First-principles data

Compound, Symmetry, Theory, Bulk modulus K [GPa]
MgFeSi2O6, C2/c, r2SCAN+U, 122
InAuAgSr, "R3m, No. 160", r²SCAN, 46
Zr2HfAs3, "Immm, No. 71", r²SCAN, 128
SrFeAuP, P4/nmm, r²SCAN, 70
Al5Sb3Te3, "Pmm2, No. 25", r2SCAN+rVV10, 41
BaPd6Sn4, P-6m2, r²SCAN, 108
YGaI, P-3m1, r2SCAN+rVV10, 34
IrNiCrV, "Pmmm, No. 47", r²SCAN, 209
AlGaAg2O4, "I-4, No. 82", r²SCAN, 120
Ni4CaGe, "Cmmm, No. 65", r²SCAN, 140
NbHf2Sc3N6, "C2/m, No. 12", r²SCAN, 251
Cu2SnS3, Cmc21, r²SCAN, 74
HgZnSe2, Pmn21, r2SCAN+rVV10, 59
Pd2ZrSc, "P4/mmm, No. 123", r²SCAN, 130
cobalt diselenide, "C2/m, No. 12", r²SCAN, 98
CaLa2N, P-3m1, r2SCAN+rVV10, 39
Al5Rh6Mg, "Immm, No. 71", r²SCAN, 200
Ni4ZrSb, "F-43m, No. 216", r²SCAN, 178
alpha-rubidium oxalate, -, r²SCAN, 26
TiTa3, P4/mmm, r²SCAN, 166
FeCrO2F2, Pmm2, r2SCAN+U+rVV10, 81
half-Heusler NiZrSb, -, r²SCAN, 133
Tl2PdSr, "Cmcm, No. 63", r²SCAN, 45
barium orthotellurate, "P2_1/c, No. 14", r²SCAN, 100
PdNi2Si, "Cmcm, No. 63", r²SCAN, 201
IrW3Ta4, "Pmmm, No. 47", r²SCAN, 268
AuSrSbTe3, "P2_1/m, No. 11", r2SCAN+rVV10, 38
Ag2Bi, Fd-3m, r²SCAN, 80
Zn4Pt4La3, "Immm, No. 71", r²SCAN, 102
Sn2V3Nb3, "R32, No. 155", r²SCAN, 146
Cu3AsSeS3, Cm, r²SCAN, 78
Pb3NiZr5, "P6_3/mcm, No. 193", r²SCAN, 108